Q: What does PET-OMat-S (machine-learned potential) give for Ni₃PtGe₂Si₂ in Pm (uniaxially strained by -4.5% along [001], zero transverse strain)?
A: The E_strain is 16.71 meV per atom and the stress along the uniaxial loading direction (positive for tension) is -9.225 GPa.

Q: What does GFN1-xTB (tight binding) give for a sheet of MoWS₂Se₂ (biaxially strained in plane by +0.8%)?
A: The E_strain is 1.416 meV per atom and the mean normal membrane stress (tension positive) is 0.891 N/m.

Task: estimate the PBE result for ordered In₀.₈₇₅Al₀.₁₂₅N in Pm (under biaxial strain of +1% in the (001) plane).
Answer: E_strain 2.189 meV per atom and mean in-plane normal stress in the tension-positive convention 2.401 GPa

Task: estimate the PET-OMAD-S (machine-learned potential) result for SiO₂ in P6₄22 ([11-20] axis strained uniaxially by +1%).
Answer: E_strain 0.513 meV per atom and stress along the uniaxial loading direction (positive for tension) 1.195 GPa

Q: What does MACE-MPA-0 (machine-learned potential) give for A15 IrTi₃ ((111) in-plane biaxial strain of -3%, no out-of-plane cell relaxation)?
A: The E_strain is 40.82 meV per atom and the mean in-plane normal stress in the tension-positive convention is -15.93 GPa.

Q: What does PBEsol give for K2SnGeCl6 in Pm (+1.5% biaxial strain in the (100) plane, other dimensions held)?
A: The E_strain is 0.553 meV per atom and the mean in-plane normal stress in the tension-positive convention is 0.319 GPa.

Task: estimate the rigid-ion Morse (force field) result for TiZrBa₂O₆ in P4mm ([100] axis strained uniaxially by +2%) (remark: doubtful).
Answer: E_strain 4.331 meV per atom and stress along the uniaxial loading direction (positive for tension) 4.993 GPa

Q: What does PBE give for a sheet of InGaSSe (+4.8% uniaxial strain in its plane, at right angles to a shortest lattice vector, other dimensions held)?
A: The E_strain is 11.34 meV per atom and the in-plane uniaxial stress (+ tensile, − compressive) is 2.462 N/m.

Task: estimate the PET-MAD-S 1.6 (machine-learned potential) result for TiSiC₂ in P6₃mc ((0001) in-plane biaxial strain of +3%, no out-of-plane cell relaxation).
Answer: E_strain 26.64 meV per atom and mean in-plane normal stress in the tension-positive convention 11.37 GPa

Q: What does PET-OMat-S (machine-learned potential) give for MnLiAs in P4/nmm ((001) in-plane biaxial strain of +1%, no out-of-plane cell relaxation)?
A: The E_strain is 1.702 meV per atom and the mean in-plane normal stress in the tension-positive convention is 1.800 GPa.

Task: estimate the PBEsol result for Mg₃CTe in Pm-3m (under biaxial strain of -1.2% in the (001) plane).
Answer: E_strain 2.459 meV per atom and mean in-plane normal stress in the tension-positive convention -1.872 GPa

Q: What does PET-MAD-S 1.6 (machine-learned potential) give for HfTi₂CN₂ in Imm2 ([100] axis strained uniaxially by -0.5%)?
A: The E_strain is 0.342 meV per atom and the stress along the uniaxial loading direction (positive for tension) is -1.989 GPa.